Within r2SCAN, V2CGe in R3m is found to have a density of states within about 0.2 eV of the Fermi level of 0.644 states/eV per atom and a mean Fermi velocity of 2.954 10⁵ m/s. Within r²SCAN+SOC, a (100)-oriented MgPtPd4 surface in Cmmm (5.9 Å thick) (remark: doubtful: it includes the strain energy of another functional's geometry) is found to have a surface energy of 1.7 J/m². Within r2SCAN, Ni2AlP in P2_1/c is found to have a density of states within about 0.4 eV of the Fermi level of 0.303 states/eV per atom. Within HSE12, a (111)-oriented Hf2Rh6C surface in Fm-3m (13.7 Å thick) is found to have a calculated band gap of 0.0 eV. Within PBEsol, ScAl2B3N6 in P31m is found to have a mean electronic relative permittivity of 5.790, a long-wavelength refractive index (mean over directions) of 2.406 and a birefringence (extraordinary less ordinary index) of -0.065. Within r2SCAN, a neutral La-on-Os antisite in LaOs2B2 in Fddd (30-atom cell) is found to have a density of states within about 0.4 eV of the Fermi level of 0.301 states/eV per atom. Within r²SCANh, a neutral H interstitial defect (H_i) in monazite LaPO4 (24-site supercell) is found to have a calculated widest gap near the Fermi level of 4.255 eV, a calculated gap between filled and empty levels of 2.139 eV, a net spin moment of the cell of 1 μB and a largest spin moment on one atom of 0.091 μB. Experiment gives undoped LaPO4 (P21/c) a band gap of 8.7 eV. Within rVV10, Mn2Ga2Se5 in P-3m1 (remark: not the ground state) is found to have an elastic constant C33 of 63.03 GPa, an elastic constant C44 of 12.87 GPa, a largest spin moment on one atom of 4.260 μB and a Poisson's ratio (Hill average) of 0.280. Within MACE-MPA-0 (machine-learned potential), neutral antisite Mn on the Pt sublattice (Mn_Pt) (4-fold site) in Y2MnPt3Al4 in P-4m2 (30-atom supercell, elemental reference states) is found to have a formation energy of 2.2 eV. a (010)-oriented SrI2 surface in Pbca (15.2 Å thick) was studied in r2SCAN, where its surface energy equals 0.2 J/m². Ti5GaSi2 in I4/mcm was studied in HSE06, where its density of states within about 0.4 eV of the Fermi level equals 0.794 states/eV per atom. The (001) surface of Ir4Al in I4/m (9.6 Å film) was studied in LDA (remark: doubtful: it includes the strain energy of another functional's geometry), where its surface energy equals 3.2 J/m². Within HSE06, a (010)-oriented Mg3Se2Te surface in Cc (6.5 Å thick) is found to have a calculated smallest direct gap of 3.354 eV. Within r2SCAN, the neutral Zn vacancy (V_Zn) (5-fold site) in SrZn3Ga in I4mm (25-site supercell) is found to have a mean outward shift of the defect site's first shell of neighbours of 0.011 Å and a largest shift of a host atom of 0.312 Å. The neutral Se vacancy (V_Se) (site 2 of 3) in LaY4Se5 in R-3m (30-atom supercell, elemental reference states) was studied in r2SCAN, where its formation energy equals 4.3 eV. a (110)-oriented Mg3Zn3Ga2 surface in Cmcm (7.7 Å thick) was studied in r2SCAN, where its calculated band gap equals 0.0 eV. Within PBEsol, Sc6As3PS2 in P-1 is found to have a density of states within about 0.4 eV of the Fermi level of 0.298 states/eV per atom. Within HSE06, a (001)-oriented RbNa2AuO2 surface in Pnnm (10.1 Å thick) is found to have an electron affinity of 1.7 eV. ScInTe3 in Cc was studied in r²SCAN+rVV10, where its lattice constant a equals 4.281 Å, its lattice constant b equals 21.83 Å and its lattice constant c equals 7.066 Å. Bi replacing Te (Bi_Te) (next to 3 Pb and 3 Sn) in MgPb3Sn2Te6 in P-1 (1 out of 18) was studied in r2SCAN, where its substitution energy equals 1.3 eV. Within PET-OMat-S (machine-learned potential), Ru2Rh3Co5 in P3m1 is found to have a formation energy of 0.1 eV per atom. a (10-11)-oriented MgAg3In3 surface in R-3 (12.7 Å thick) was studied in PBEsol, where its surface energy equals 0.8 J/m². Nb replacing Ge (Nb_Ge) in α-GeSe in Pnma (Nb doping level: 12.5%) was studied in PBEsol, where its calculated gap between filled and empty levels equals 0.000 eV. Within HISS+SOC, a (10-11)-oriented hexagonal La2O3 surface (11.8 Å thick) is found to have a calculated band gap of 2.2 eV. Experimentally, bulk La2O3 (P-3m1) has a band gap of 6.0 eV (approximate). Pt replacing Fe (Pt_Fe) (site 2 of 4) in Sc3Fe8Ga in R3m (Pt doping level: 4.17%) was studied in r2SCAN, where its density of states within about 0.4 eV of the Fermi level equals 0.660 states/eV per atom, its spin polarisation near the Fermi level equals -25.33 %, its net spin moment of the cell equals 42.6 μB and its largest spin moment on one atom equals 2.317 μB. a (11-20)-oriented CsAuF6 surface in R-3 (8.0 Å thick) was studied in r²SCAN+SOC, where its calculated smallest direct gap equals 2.865 eV. Within HSE06, the (11-20) surface of SrCrF6 in R-3m (10.7 Å film) (remark: doubtful) is found to have a largest spin moment on one atom of 1.954 μB. Within PBEsol, a (001)-oriented CsTiTe2 surface in C2/c (11.8 Å thick) is found to have an ionization energy of 4.0 eV. a (110)-oriented Ag2Cu3F8 surface in C2/m (10.2 Å thick) was studied in HSE12s, where its ionization energy equals 8.4 eV. Within AM05, a (100)-oriented Fe4Pd4Ni5 surface in I4/m (9.4 Å thick) (remark: doubtful: it includes the strain energy of another functional's geometry) is found to have a surface energy of 2.4 J/m². YPd2Si in P63/mmc was studied in SOGGA (remark: doubtful: it includes the strain energy of another functional's geometry), where its formation energy equals -0.9 eV per atom. The neutral N vacancy (V_N) (next to 4 Al) in GaAl3N2As2 in P3m1 (32-atom supercell, elemental reference states) was studied in PBEsol, where its formation energy equals 2.8 eV.